DFT results

PBE+U run on tetragonal Cd1 Gd2 Pd2 in P4/mbm finished: lattice constant a = 7.813 Å, lattice parameter c = 3.778 Å
SevenNet-l3i5 (machine-learned potential) run on rhombohedral Ca1 Pd2 Sn2 Zr1 in R3m finished: V/N = 24 Å³ per atom